Computed values

At the r2SCAN level, neutral V_{La} in fluorite-type lanthanum dihydride (Fm-3m) (48-atom cell, H-rich) shows a formation energy of 1.25 eV.

At the LDA level, a neutral Si vacancy (site 2 of 3) in open-framework Si (Si24) (Cmcm) (36-atom cell, from the pure elements) (remark: doubtful: it includes the strain energy of another functional's geometry) shows a formation energy of 4.14 eV.

According to SevenNet-l3i5 (machine-learned potential), neutral V_{Al} in indium aluminum oxide (In3AlO6) (R3) (40-atom cell, from the pure elements) has a formation energy of 11.72 eV.

At the LDA level, neutral Te_{Pt} (next to 2 S and 4 Se) in Pt3TeSSe4 (Cm) (27-atom cell, from the pure elements) (remark: doubtful: it includes the strain energy of another functional's geometry) shows a formation energy of 1.15 eV.

According to PBE, neutral V_{Ge} (site 4 of 4) in GeSi3 (P3m1) (48-atom cell, Si-rich) (remark: doubtful: it includes the strain energy of another functional's geometry) has a formation energy of 3.11 eV.

At the PET-OMAD-S (machine-learned potential) level, a neutral As-on-S antisite in Ag3AsS4 (P-43m) (32-atom cell, from the pure elements) shows a formation energy of 1.14 eV.

According to PET-OMAD-S+D3(BJ) (machine-learned potential), neutral Ga_{i} in Ga4TeSe2S (P3m1) (48-atom cell, from the pure elements) has a formation energy of 1.34 eV.

According to PBEsol, a neutral N vacancy (next to 2 Hf and 3 Mo) in HfMoN2 (P-6m2) (32-atom cell, from the pure elements) has a formation energy of 1.81 eV.

According to PBEsol, neutral V_{Cl} (site 1 of 2) in Na3Li3Cl4I2 (P2/m) (24-atom cell, from the pure elements) has a formation energy of 4.43 eV.

At the RPBE level, neutral Sc_{i} in scandium copper indium oxide (ScCu2InO4) (P-3m1) (32-atom cell, from the pure elements) (remark: doubtful: it includes the strain energy of another functional's geometry) shows a formation energy of -0.18 eV.

At the PBEsol level, neutral Li_{i} in HZO (Pc) (24-atom cell, from the pure elements) (remark: doubtful: it includes the strain energy of another functional's geometry) shows a formation energy of 0.89 eV.

According to PBEsol, a neutral Si-on-Al antisite in LiAlSi (P4/nmm) (24-atom cell, from the pure elements) has a formation energy of 0.51 eV.

At the LDA level, neutral V_{N} in Cu2NI (I-4m2) (36-atom cell, from the pure elements) (remark: doubtful) shows a formation energy of 1.31 eV.

At the r2SCAN+D4 level, neutral V_{O} (3-fold site) in H4CdZnO4 (P2/m) (30-atom cell, from the pure elements) (remark: doubtful: it includes the strain energy of another functional's geometry) shows a formation energy of 3.40 eV.

At the LDA level, a neutral Se-on-S antisite in CdZnSSe (Pmc21) (32-atom cell, from the pure elements) (remark: doubtful: it includes the strain energy of another functional's geometry) shows a formation energy of 0.30 eV.

At the PBE+D3(BJ) level, neutral V_{In} (next to 1 As and 3 P) in In2PAs (P3m1) (36-atom cell, from the pure elements) (remark: doubtful: it includes the strain energy of another functional's geometry) shows a formation energy of 3.52 eV.